DFT results

Compound, Symmetry, Functional, ρ [g/cc], E_hull (compound itself excluded from the hull) [meV/atom], E_coh per atom [eV/atom], Electronic DOS g(EF) [per eV per atom], lab value
NiTe2, R-3m, r2SCAN, 6.70, 28, 3.26, 0.60, NiTe2 (P-3m1): density 7.72 g/cm³ (directly measured)
Li2Rh3B2, "Pbam, #55", PBE, 7.31, -100, 5.20, 0.17, -